Ge(100)-(2×1):Cl with one Cl on each dimer atom, etch step (*Ge)GeCl3 + *Ge-Cl → *Ge-*Ge + GeCl4(g), where the two that stay were already bonded before the step (GeCl4 leaving, with a neighbour's Cl; once the site has reacted with 2 Cl2), surface unit cell of 1.28 nm² by HSE06-D3(BJ)//r2SCAN+rVV10 (remark: r2SCAN+rVV10 missed its lab check on desorption; includes a rearrangement after desorption; includes the strain of a crowded layer) → desorption energy of the volatile product 0.05 eV
single Sb-for-Co substitution 0.1 Å under the mixed Co–Si termination of CoSi(100), optimized geometry has Sb off its nominal site by RPBE on rescaled rev-vdW-DF2 geometries (remark: the same calculation in rev-vdW-DF2 missed its lab check on pure metals; metastable, as the impurity lies lower away from the site; reference state: metastable, as a structure with a displaced host atom lies over 1 eV lower) → segregation energy E_seg with respect to the same type of site at a depth of 4.3 Å (negative if this site is favoured) -5.04 eV
InAs (F-43m) with Mg on 1.56% of the In sites (2.8×10²⁰ cm⁻³), periodic array of neutral dopants, at the undoped r2SCAN+rVV10 lattice, no spin-orbit coupling by TASK on r2SCAN geometries (remark: the same calculation in HSE06 missed its lab check) → BM shift (undoped host, RBA, same hole density p) 0.245 eV, plasma effective mass of holes (undoped host, rigid bands, same carrier density) 0.451 m₀, unscreened ħω_p (undoped host, rigid bands, same hole concentration) 0.922 eV
gas-phase reaction PH2(OSiMe3) → PH + SiMe3(OH) by r2SCAN-D4//PBE0-D3(BJ) (remark: not checked against measurements) → ΔH_rxn at 298 K 208.0 kJ/mol
Σ73 (981)[-111] symmetric tilt grain boundary in fcc Cu by DFT-r2SCAN (remark: not checked against measurements; a lower structure may exist; the work of separation may be too high; may not be converged; may depend on the cell's size) → work of separation (W_sep) 3.22 J/m²
single gas-phase pair of neutral Ar and Os atoms, energy: CM frame, scattering: classical, potential: repulsive part, state: lowest found by scalar-relativistic CCSD(T) (remark: not checked against measurements) → σMT(E = 100 eV) 4.18 Å², σMT(E = 300 eV) 2.63 Å², σMT(E = 1000 eV) 1.43 Å²
amorphous Al₂O₃ with 7.2 OH/nm², reaction O-H* + Hf(NMe2)4 → O-Hf(NMe2)3* + HNMe2 (Hf(NMe2)4 = tetrakis(dimethylamido)hafnium) at a full inhibitor layer of bis(dimethylamino)dimethylsilane (bound by SiMe2(NMe2)2 + H* → SiC4H12N* + C2H7N; 1.8 per nm²), less one molecule per cell,, in-plane cell area 1.11 nm², pressure of the gas 10 Pa by transition-state theory on ωB97M-V//r2SCAN+rVV10 (remark: not checked against measurements; crowded by its periodic images; one patch of a glass that a learned potential made; other bonds change too; the slab has a lower form; with estimated vibrations) → log10 of the site-normalized net reaction rate in s⁻¹ at 150 °C, with competing channels neglected 4.1, log10 of the site-normalized net reaction rate in s⁻¹ at 250 °C, with competing channels neglected 4.1, log10 of the site-normalized net reaction rate in s⁻¹ at 350 °C, with competing channels neglected 4.0
InGaZnO₄ (P2/m), Mg_Zn-Zn_Ga pair, Ga and Zn ordered in rows, charge 0, spin 1/2, about C1 symmetry, nucleus: Ga with 5 O at 1.88 to 2.00 Å, 1.94 Å from the atom with the most spin by PBEsol on HSE06 geometries → ⁶⁹Ga quadrupole coupling constant 16.3 MHz, Voronoi atomic spin population ρ -0.006 electrons
gas-phase dissociation Ni(CO)2(PMe3) → Ni(CO)(PMe3) + CO by B2GP-PLYP-D3(BJ)//ωB97X-D3(BJ) (remark: not checked against measurements) → ΔE_diss(0 K) 1.81 eV
amorphous indium gallium zinc oxide with an atomic ratio of In:Ga:Zn = 1:1:4, Zn atom (bonded to 4 O; 2.87 Å from the defect) at interstitial H (charge -1; as a hydroxyl; nearest metals Zn at 2.2 Å, Zn at 2.3 Å, In at 2.5 Å, Zn at 2.7 Å and Zn at 2.9 Å) by DFT-r2SCAN (remark: not checked against measurements; a learned potential made the glass; metals trap two of the electrons, and in HSE06 such forms are almost never as stable as charge +1; includes a lasting rearrangement of the glass; without the cell's charged background, about 0.2 eV higher per unit of positive charge; with the core hole its sign may differ) → Zn 1s BE shift (initial state only) vs. mean Zn BE of the defect-free film -0.07 eV, initial-state zinc 1s core-electron binding energy minus that of the same atom without the defect 0.14 eV
gas-phase dissociative ionization e⁻ + ZrCp(OH) → ZrCp + OH⁺ + 2 e⁻ by PBE0-D3(BJ)//ωB97X-D3(BJ) (remark: not checked against measurements; a ground state's spin is unsure) → thermochemical threshold Eth(0 K) 18.40 eV
quartz (SiO₂) (P3₂21), Ga_Si-P_Si pair, charge -1, spin 1/2, about C1 symmetry, nucleus: P with 4 O at 1.54 to 1.70 Å, part of the defect and with the most spin by DD-PBE0 on HSE06 geometries (remark: this charge is never the stable one) → Voronoi atomic spin population ρ 0.536 electrons
F on O's site in amorphous In-Ga oxide (In:Ga = 1:5), at an O site originally bonded to Ga at 1.82 Å, Ga at 1.85 Å, In at 2.13 Å by HISS (remark: a learned potential made the glass; not checked against measurements; one site in one model) → O vacancy filling energy relative to ½F₂ (q = 0 empty, q = +1 filled, EF at the CBM, negative if exothermic) -4.01 eV, O vacancy filling energy relative to ½F₂ (q = +2 empty, q = +1 filled, EF at the CBM, negative if exothermic) -6.61 eV
Heusler LiAg₂In by r2SCAN + spin-orbit coupling (remark: not checked against measurements) → ballistic conductance per unit area across the (001) plane 0.795 ×10¹⁵ S/m², ballistic conductance per unit area across the (110) plane 0.768 ×10¹⁵ S/m², ballistic conductance per unit area across the (111) plane 0.795 ×10¹⁵ S/m², orientation-averaged ballistic conductance per unit area 0.784 ×10¹⁵ S/m²
homogeneous gas reaction MoF₆ + SiH₃ → MoF₅ + SiH₃F (abstraction route) by collision theory for hard spheres 5 Å across (remark: not checked against measurements; no saddle was found, and the real rate may be far lower) → log10 of an upper limit on the rate constant (cm³ molecule⁻¹ s⁻¹) at 100 °C in the high-pressure limit -9.4, log10 of an upper limit on the rate constant (cm³ molecule⁻¹ s⁻¹) at 200 °C in the high-pressure limit -9.3, log10 of an upper limit on the rate constant (cm³ molecule⁻¹ s⁻¹) at 300 °C in the high-pressure limit -9.3, log10 of an upper limit on the rate constant (cm³ molecule⁻¹ s⁻¹) at 400 °C in the high-pressure limit -9.2
substitutional Si on the Ga site at the 180° domain wall lying in the (213̄0) plane of wurtzite GaN, IDB*, kink density 1 per 2.5 cells, wall displacement via kink migration, charge +1, wall coverage one defect per 87 Å² by r2SCAN on r2SCAN+rVV10 geometries (remark: not checked against measurements; uncorrected for its images' field, which can attract the wall) → trapping energy of the defect at the domain wall, positive if attractive 0.188 eV, abs(E_domain 1 − E_domain 2) of the defect 0.000 eV